DFT results

According to r²SCAN, the (11-20) surface of wurtzite InN [P63mc] has a specific surface energy of 1.53 J/m^2. At the r²SCAN+rVV10 level, Bi2AlCs3(111) surface [Pbca] (remark: perhaps lowered by a distortion) shows a specific surface energy of 0.27 J/m^2. At the r²SCAN level, TaSc2B6(10-10) surface [P6/mmm] shows a specific surface energy of 3.21 J/m^2. According to r²SCAN+rVV10, the (112) surface of AgCuHgGeTe4 [I-4] has a specific surface energy of 0.46 J/m^2. At the r²SCAN level, AlGa4Mg2(110) surface [I4/mmm] shows a specific surface energy of 0.94 J/m^2. At the r²SCAN+rVV10 level, Be3H2F4(001) surface [C2] shows a specific surface energy of 0.85 J/m^2. According to r²SCAN, the (312) surface of HfWRe2N6 [Cmcm] has a specific surface energy of 2.62 J/m^2. At the r²SCAN level, the (0001) surface of BeSi2S [R3m] (remark: may be polar) shows a specific surface energy of 1.05 J/m^2. According to r²SCAN, ZnSnB2O6(0001) surface [R-3] has a specific surface energy of 0.92 J/m^2. According to r²SCAN, the (010) surface of TmBO3 [C2/c] has a specific surface energy of 0.97 J/m^2. At the r²SCAN level, ZnNa2F4(011) surface [Pbam] shows a specific surface energy of 0.63 J/m^2. According to r²SCAN, Zn2YPr2Ca(100) surface [P21/m] has a specific surface energy of 0.90 J/m^2. According to r²SCAN+U, FeMnKO4(001) surface [P21/m] has a specific surface energy of 0.51 J/m^2. According to r²SCAN+rVV10, the (100) surface of HgZnGeS4 [I-4] has a specific surface energy of 0.74 J/m^2. According to GGA-PBEsol, indium bismuthide(110) surface [P4/mmm] has a specific surface energy of 0.42 J/m^2. According to r²SCAN, Cr2Co4O9(01-13) surface [P321] (remark: may be polar) has a specific surface energy of 1.94 J/m^2.